Simulation summary

1. pristine ZrN(100), ordered monolayer of the carboxylic acid C7H6O2 (R-COOH → RCOO* + ½ H2, R = phenyl), 2-molecule cell, 3.82 molecules/nm²: BEEF-vdW on rev-vdW-DF2 geometries (remark: not checked against measurements) reaction energy per molecule (from the uncoated surface and the gas, negative if favourable) -3.10 eV, work function of the uncoated surface 2.71 eV
2. rutile tin dioxide [P4_2/mnm, tetragonal], La_Sn, net charge -1 e: DFT (PBEsol) distance from La to O (the 2 nearest O) 2.27 Å, stretching force constant between La and O (the 2 nearest O) 7.0 eV/Å², distance from La to O (the 3rd to 4th nearest O) 2.27 Å, stretching force constant between La and O (the 3rd to 4th nearest O) 7.6 eV/Å², distance from La to O (the 5th to 6th nearest O) 2.37 Å, stretching force constant between La and O (the 5th to 6th nearest O) 4.5 eV/Å²
3. α-quartz SiO2(0001) with 9.7 geminal silanols per nm², etch step (*O)SiF3 + FNO(g) → *ONO + SiF4(g) (FNO breaking the last Si-O back bond; once the site has reacted with 1 HF), 1.44 nm² cell: r2SCAN+rVV10 (remark: not checked against measurements; a better way to the gas may need less) desorption energy of the gaseous product 0.49 eV
4. hydroxylated hexagonal La2O3(0001) (10.0 OH/nm²), O atom (bonded to C; accepting 3 H bonds from O) of intact adsorbed hexafluoroacetylacetone (enol), θ = 0.83 nm⁻²: r2SCAN ΔSCF on r2SCAN+rVV10 geometries (remark: not checked against measurements; one of several forms of this termination; the surface is metastable, as it has a lower form; a bond of the surface opens; a little less sure, as it converged slowly) core-level O 1s binding-energy shift (relative to O bonded to C in gaseous Hhfac) -4.22 eV, final-state (screening) part of the O 1s shift (relative to O bonded to C in gaseous Hhfac) -1.11 eV
5. ScAl7N8 [Cm], Pb on Al's site, an ordered alloy, on the 2a site with 4 N neighbours at a mean 1.91 Å: r2SCAN with HSE06 band edges (remark: spin-orbit coupling matters here, and is left out; the host's gap may be too narrow; this method missed its lab check) transition level above valence band (+1/0) 3.06 eV, transition level below conduction band (+1/0) 2.28 eV, transition level above valence band (0/-1) 3.42 eV, transition level below conduction band (0/-1) 1.93 eV
6. magnesium and tantalum co-doped ZrO2, antipolar orthorhombic phase (Pbca), at 3.12% and 6.25% of cation sites, respectively, relaxed lattice parameters and positions (zero stress), one Zr29Ta2MgO64 SQS, no configurational averaging: DFT (r2SCAN) (remark: not checked against measurements) shortest edge of the pseudocubic cell 5.030 Å, middle edge of the pseudocubic cell 5.086 Å, longest edge of the pseudocubic cell 5.254 Å
7. zinc-blende boron phosphide [F-43m, cubic], Li_B: hybrid DFT (HSE06) distance from the Li atom to its nearest neighbour, B (charge +1) 2.12 Å, displacement of the Li atom from the lattice site (charge +1) 1.63 Å, distance from the Li atom to its nearest neighbour, P (charge 0) 2.09 Å, displacement of the Li atom from the lattice site (charge 0) 0.03 Å
8. amorphous In-Ga-Zn oxide (In:Ga:Zn = 1:1:4), O atom (neighbours Zn at 1.92 Å (which has 4 O), In at 2.10 Å (4 O), In at 2.14 Å (5 O), Zn at 2.27 Å (5 O)), defect-free, quenched sample 5, 1 eV broadening, energy scale calibrated to ZnO's measured peak: LAK with a full core hole on r2SCAN geometries (remark: not checked against measurements; a learned potential made the glass) peak cross-section of the O K-edge absorption (1st of 4 peaks) 1.07 Mb, peak cross-section of the O K-edge absorption (2nd of 4 peaks) 0.97 Mb, peak cross-section of the O K-edge absorption (3rd of 4 peaks) 0.44 Mb, peak cross-section of the O K-edge absorption (4th of 4 peaks) 0.51 Mb
9. reaction Ni(acac)2* + H* → Ni(acac)* + Hacac* on Ni/Si-terminated NiSi(010) (axes b < a < c), Hacac: acetylacetone (enol), acac: acetylacetonate: harmonic transition-state theory on optB88-vdW//rev-vdW-DF2 (remark: the same calculation in rev-vdW-DF2 missed its lab check on barriers; the surface itself rearranges; a lower minimum lies just before the saddle; only an estimate, as no saddle converged) log10 of the forward rate constant in s⁻¹ (200 °C, per site at unit coverages) 0.3, log10 of the forward rate constant in s⁻¹ (300 °C, per site at unit coverages) 2.5, log10 of the forward rate constant in s⁻¹ (400 °C, per site at unit coverages) 4.0
10. monoclinic IGZO (InGaZnO4) [P2/m, monoclinic], O_i–O_i, cation-ordered structure, total magnetic moment 0 μB for q = 0 and 1 μB for q = -1, metastable configuration at q = 0: DFT (r2SCAN) (remark: a lower electronic state was found; it has rearranged away from the named sites; one charge is never the lowest (negative U); the pair isn't bound at some charges; one vibration describes it poorly; from an extrapolated curve; such values missed their lab check) Huang Rhys factor (charge -1, from the geometry of charge 0) 100
11. fluorinated alpha-Al2O3(0001), 10.2 F/nm², top Al atom (originally bonded to 3 F and 3 O) carrying 1 Me2amd (the surface has 1 F fewer; Me2amd = N,N'-dimethylacetamidinate), reconstructed surface, 1.37 nm² cell: r2SCAN+rVV10 (remark: the surface has many rebuilt forms, and lower ones may exist) outward displacement of the Al atom 0.10 Å, number of the Al atom's remaining bonds to the surface 5
12. cubic carbon (C) [Fd-3m, cubic], Ir_C, net charge -1 e: DFT (r2SCAN) distance from Ir to C (the nearest C) 1.84 Å, stretching force constant between Ir and C (the nearest C) 35.1 eV/Å², distance from Ir to C (the 2nd to 4th nearest C) 1.86 Å, stretching force constant between Ir and C (the 2nd to 4th nearest C) 31.4 eV/Å²
13. pristine free-standing hexagonal SiO2 bilayer with one Ne atom on it, at the penetration transition state: r2SCAN+rVV10 widening of the opening (mean in-plane move of the nearest O atoms away from the guest) 0.02 Å, widening of the opening (mean in-plane move of the nearest Si atoms away from the guest) 0.01 Å
14. a-Ga-Zn-O (cation ratio Ga:Zn = 2:1), 13 O atoms (those within 4 Å of the defect) at interstitial H (charge -1; as H on metal; nearest metals Ga at 1.6 Å, Ga at 2.7 Å, Zn at 2.8 Å, Zn at 3.0 Å and Ga at 3.0 Å): DFT (r2SCAN) (remark: not checked against measurements; a learned potential made the glass; usually not the lowest form at this charge; includes a lasting rearrangement of the glass; without the cell's charged background, about 0.2 eV higher per unit of positive charge) mean initial-state O 1s binding-energy shift (relative to the same atoms without the defect) -0.12 eV
15. intermediate in the aqueous cleavage of the Ge-F bond of Ge(OH)3-F by HF2⁻, 3 further explicit waters, etchant at 1 mol/L, associative path; at this point: adduct: B3LYP-D4/C-PCM Ge-F distance (bond to the leaving group) 1.850 Å
16. a 2-atom Fe cluster on bare WC(0001), ending in W, lowest form found, unreacted with the surface: RPBE (remark: the same calculation in r2SCAN+rVV10 missed its lab check) binding energy per atom against isolated adatoms (positive if bound) 0.09 eV, energy to detach one atom as an isolated adatom 0.17 eV, energy per atom relative to the bulk metal 0.47 eV, binding energy per atom against free atoms (positive if bound) 3.80 eV
17. adatom of vanadium on free-standing monolayer 2H-WS2: dielectric-dependent range-separated hybrid r2SCAN (remark: such values missed their lab check) transition level above valence band (+1/0) 1.61 eV, transition level below conduction band (+1/0) 1.32 eV, transition level relative to the vacuum level (+1/0) -4.82 eV, transition level above valence band (0/-1) 3.03 eV, transition level below conduction band (0/-1) -0.10 eV, transition level relative to the vacuum level (0/-1) -3.40 eV
18. the gas-phase ligand exchange CuI + TiCl4 → CuCl + TiCl3I: PW6B95-D3(BJ)//ωB97X-D3(BJ) (remark: not checked against measurements) reaction enthalpy at 298 K 53.0 kJ/mol
19. the reaction SiCl4* → SiCl3* + Cl* on Co/Si-terminated CoSi(100) precovered with 1.9 (Cp) per nm², 1.56 nm² cell: rev-vdW-DF2 (remark: this method missed its lab check on clean surfaces' barriers; any barrier to entering the layer is left out; DFT didn't follow the whole path) energy of the transition state relative to the gas-phase reactant -0.34 eV
20. the reaction SiH3Cl* → SiH2Cl* + H* on Si-terminated CoSi2(111) precovered with 5.4 Co per nm², 1.12 nm² cell: RPBE//rev-vdW-DF2 (remark: not checked against measurements; an adsorbed state may be short-lived; it may split as it lands) reaction energy (each species adsorbed separately) -0.37 eV
21. β-Si3N4(0001) with 6.0 F and 6.0 NH per nm², surface F atom (bonded to Si, and to Al of the adsorbate; 0.1 Å above the adsorbate-free surface's top heavy atom) beside reacted AlEt3 (split into C4H10AlF (with F from the slab, on F) and C2H5 (on Si)), coverage 0.67 per nm²: r2SCAN ΔSCF on r2SCAN+rVV10 geometries (remark: its lab check passed, but had no case like this; other products may be lower) core-level F 1s binding energy (from the vacuum level of the adsorbate-free surface, calibrated to one measured line) 692.86 eV
22. the reaction CH3CH(CH3)OH* → CH3CH(CH3)O* + H* on Ru(0001) precovered with 9.8 CO per nm², 1.02 nm² cell: RPBE//rev-vdW-DF2 (remark: the barrier may be too high, as the path starts above the reactants' lowest state; any barrier to entering the layer is left out) energy of the transition state relative to the gas-phase reactant 1.80 eV
23. reaction Ru(acac)2(CO)2* → Ru(acac)2(CO)* + CO* on Al-terminated RuAl(100) precovered with 11.2 H per nm², 1.61 nm² cell, acac: acetylacetonate: optB88-vdW//rev-vdW-DF2 (remark: the same calculation in rev-vdW-DF2 missed its lab check on clean surfaces' barriers) activation barrier from the adsorbed reactant 1.01 eV
24. orthorhombic Al1 Lu1 Si1 [Cmcm, orthorhombic], (101) single crystal, transport along [10-1], fully diffuse surface scattering (p = 0): r2SCAN + a Boltzmann size-effect model (remark: not checked against measurements; its bulk resistivity comes from a calculation that missed its lab check) thin-film resistivity at 295 K (5 nm thick) 26.2 μΩ cm, thin-film resistivity at 295 K (10 nm thick) 20.1 μΩ cm, thin-film resistivity at 295 K (20 nm thick) 16.5 μΩ cm